| Crystal | Symmetry | System | Theory | Remark | Result |
|---|---|---|---|---|---|
| Sn3SiS4Se4 | P2/m | under biaxial strain of +1.5% in the (100) plane, other dimensions fixed | PET-OMAD-S+D3(BJ) (machine-learned potential) | doubtful: it relaxed to a cell whose proportions differ from the given one's by over 8% | energy relative to the unstrained cell 4.818 meV/atom; mean in-plane stress, positive in tension 2.325 GPa |
| SrPbGe2O6 | Fm-3m | +0.75% strain applied along the [111] axis | LDA | - | energy relative to the unstrained cell 0.669 meV/atom; uniaxial stress, positive in tension 2.588 GPa |
| Cu2SiSe4 | I-42m | (110)-plane biaxial strain: +0.8% | SevenNet-0 (machine-learned potential) | - | energy relative to the unstrained cell 0.533 meV/atom; mean in-plane stress, positive in tension 0.463 GPa |
| C4H9N | P21/c | strained +4.5% in shear between [100] and [010] | HSE06+D3 | - | energy relative to the unstrained cell 0.345 meV/atom; shear stress 0.296 GPa |
| CrCo3 | I4/mmm | (001)-plane biaxial strain: +1% | MEAM (force field) | - | energy relative to the unstrained cell 1.453 meV/atom; mean in-plane stress, positive in tension 2.064 GPa |
| Cd6Zn2Se5Te3 | P3m1 | strained +0.75% in shear between [0001] and [1-100] | PBEsol | - | energy relative to the unstrained cell 0.055 meV/atom; shear stress 0.097 GPa |
| SrPd2SnP | I4mm | (001)-plane biaxial strain: -1.2% | MACE-MPA-0 (machine-learned potential) | - | energy relative to the unstrained cell 0.833 meV/atom; mean in-plane stress, positive in tension -0.545 GPa |
| Rh6PdCu | C2/m | under biaxial strain of +1.5% in the (001) plane, other dimensions fixed | r2SCAN | doubtful | energy relative to the unstrained cell 10.70 meV/atom |
| anatase (titanium dioxide) | - | strained +1.12% in shear between [001] and [100] | Buckingham (force field) | - | energy relative to the unstrained cell 0.112 meV/atom; shear stress 0.283 GPa |
| Nb5Ag2 | I4/mmm | +2.4% biaxial strain in the (110) plane, other dimensions held | PET-OMat-S (machine-learned potential) | - | energy relative to the unstrained cell 17.59 meV/atom; mean in-plane stress, positive in tension 6.043 GPa |
| scheelite-type LuVO4 | I41/a | +1.6% biaxial strain in the (001) plane, other dimensions held | PBEsol | - | energy relative to the unstrained cell 6.303 meV/atom; mean in-plane stress, positive in tension 5.876 GPa |
| CdGa4As4Se | R3m | +1% strain applied along the [11-20] axis | CHGNet 0.3.0+D3(BJ) (machine-learned potential) | - | energy relative to the unstrained cell 0.199 meV/atom; uniaxial stress, positive in tension 0.228 GPa |
| Y2MnS4 | Fd-3m | +1% strain applied along the [001] axis | PET-OMat-S (machine-learned potential) | - | energy relative to the unstrained cell 0.380 meV/atom; uniaxial stress, positive in tension 0.516 GPa |
| Zn3STe2 | C222 | under biaxial strain of -2.25% in the (001) plane, other dimensions fixed | Stillinger-Weber (force field) | doubtful: it relaxed to a cell whose proportions differ from the given one's by over 8% | energy relative to the unstrained cell 18.53 meV/atom; mean in-plane stress, positive in tension -5.992 GPa |
| InGaMgO4 | R3m | -0.8% biaxial strain in the (0001) plane | PBEsol | - | energy relative to the unstrained cell 1.358 meV/atom; mean in-plane stress, positive in tension -2.202 GPa |
| PbSn2Mg2Te5 | I4mm | +3% strain along the [110] axis, no transverse cell relaxation | PBEsol | - | energy relative to the unstrained cell 8.590 meV/atom; uniaxial stress, positive in tension 2.901 GPa |